First-principles data

1. Mo2Ta3 (I4/mmm): GGA-PBEsol elastic constant C33 369.8 GPa, elastic constant C44 57.02 GPa, Poisson's ratio (Hill average) 0.358, longitudinal speed of sound in a polycrystal 4.773 km/s, transverse speed of sound in a polycrystal 2.244 km/s, elastic Debye temperature 295.0 K